When CuAl8 (I4/mmm) (+2% biaxial strain in the (001) plane) is calculated with HSEsol, the theoretical E$_{gap}$ is 0.00 eV. We ran MACE-MPA-0 (machine-learned potential) on Cu$_{2}$Ag$_{5}$ (I4/mmm) (remark: without LO-TO splitting) and found that its highest-frequency Γ mode without LO–TO splitting is 189 cm^-1. We ran DFT-PBEsol on Heusler Co$_{2}$VSi and found that its theoretical E$_{gap}$ is 0.00 eV. When AlCr (Pm$\bar{3}$m) is calculated with LAK (remark: not the ground state), the atomic volume is 14.3 Å³ per atom. We ran PET-OMAD-S (machine-learned potential) on MgGa2O4 (Pnma) (+1.12% shear strain between [100] and [010]) and found that its energy relative to the unstrained structure is 0.207 meV/atom and its τ is 0.614 GPa. When MgB2O4 (I4/m) is calculated with DFT-r2SCAN, the electron effective mass is 0.62 mₑ. We ran evGW0@PBEsol on Cs2SiF6 (Fm-3m) (-2% biaxial strain in the (111) plane) and found that its theoretical minimum direct band gap is 11.53 eV. When cubic double perovskite UZnBa$_{2}$O$_{6}$ is calculated with DFT-PBEsol, the isotropic shear modulus μ (Hill approximation) is 49.09 GPa, the Young's modulus E in the Hill approximation is 129.8 GPa, the C$_{11}$ is 174.6 GPa, the C$_{12}$ is 95.74 GPa and the C$_{44}$ is 56.83 GPa. We ran DFT-HSE06 on Fe$_{11}$Si$_{5}$ (Pm$\bar{3}$m) (remark: doubtful) and found that its atomic volume is 11.9 Å³ per atom. When Sn$_{2}$Ti$_{2}$S$_{5}$Se$_{3}$ (P3m1) is calculated with PET-OMat-S+D3(BJ) (machine-learned potential), the enthalpy of formation is -0.85 eV/atom. We ran GW (G0W0 from r2SCAN) on Ga$_{2}$BPAs$_{2}$ (Imm2) ((001)-plane biaxial strain: +2%) and found that its theoretical minimum direct band gap is 1.318 eV. We ran PET-MAD-S 1.6 (machine-learned potential) on Pd4Ag5 (Immm) (-3% biaxial strain in the (100) plane) and found that its energy relative to the unstrained structure is 16.11 meV/atom and its average in-plane stress (tensile positive) is -5.233 GPa. We ran DFT (LDA) on Fe2MnB2 (P4/mbm) and found that its enthalpy of formation is -0.35 eV/atom. We ran OFR2 on Cu$_{8}$Ge (I4/mmm) and found that its density of states N(E) averaged over approximately E$_{F}$ ± 0.2 eV is 0.270 states/eV per atom. When C$_{6}$H$_{5}$ClN$_{2}$ (P$\bar{1}$) is calculated with DSH, the theoretical E$_{gap}$ is 5.31 eV. When MgSr$_{2}$BaTe$_{4}$ (P$\bar{1}$) is calculated with DFT-PBEsol, the electron effective mass is 0.22 mₑ.